Simulation summary

Task: estimate the DFT-PBE result for Cs2Au2I3Br3 (space group Fmm2).
Answer: hole mass (harmonic mean over directions) 0.192 m_e and energy of mixing from CsAuBr3 and CsAuI3 in the I4/mmm structure -2.377 meV/atom

Task: estimate the DFT-PBE result for zirconium vanadium cobalt hydride (Zr2VCoH6) (space group Amm2).
Answer: density of states within about 0.4 eV of the Fermi level 0.443 states/eV per atom, spin polarisation near the Fermi level -9.46 % and largest spin moment on one atom 0.642 μB

Task: estimate the PET-OMAD-S (machine-learned potential) result for palladium monosilicide (space group P213).
Answer: formation energy -0.49 eV/atom
In experiments on PdSi (Pnma), the formation enthalpy is -54 kJ/mol.

Task: estimate the DFT-r2SCAN result for Cd substituting for Ga (next to 8 Ga and 4 Ta) in TaNbGa6 (space group P4/mmm) (1 in 24).
Answer: lattice constant a 3.810 Å, lattice constant c 8.708 Å, mean distance from the doped site to its 12 nearest neighbours 2.854 Å and change in volume per atom 1.281 %

Task: estimate the DFT (LDA) result for the Va_P (q = 0) defect in zinc blende aluminium phosphide (space group F-43m) (54 atoms per supercell).
Answer: net spin moment of the cell 0.926 μB and largest spin moment on one atom 0.043 μB

Task: estimate the DFT-PBE result for intermetallic MgCu2 (space group Fd-3m).
Answer: lattice constant a 7.049 Å
Experiment gives it a = 7.034 Å (C15).

Task: estimate the DFT-PBE result for a (010) thin film of AlBN2 (around 10 Å in thickness, indices relative to the ordered structure's axes).
Answer: electron affinity 3.10 eV

Task: estimate the SevenNet-l3i5 (machine-learned potential) result for Ca9SnGe2O3 (space group P-3m1).
Answer: bulk modulus 61 GPa

Task: estimate the DFT-PBEsol result for the (11-20) surface plane of WC-type niobium mononitride (space group P-6m2) (film 7.3 angstroms in thickness).
Answer: work function 4.14 eV
As measured, NbN (phase not stated) has a work function of 3.92 eV.

Q: What does HSE06@PBE give for the (110) surface plane of rock salt silver(I) chloride (film 21.2 angstroms in thickness)?
A: The calculated band gap is 2.37 eV.
When bulk AgCl (Fm-3m) is measured, the band gap is 3.3 eV (approximate).

Q: What does r²SCAN+rVV10 give for the Sn_Si (q = 0) defect in Sn3SiGe4 (space group Cm) (32 atoms per supercell, pure elements as reference) (remark: doubtful: it includes the strain energy of another functional's geometry)?
A: The formation energy is 0.00 eV.

Task: estimate the PBE0@PBE result for the (001) surface plane of scheelite-type zirconium germanate (film 5.3 angstroms in thickness).
Answer: ionization potential 9.09 eV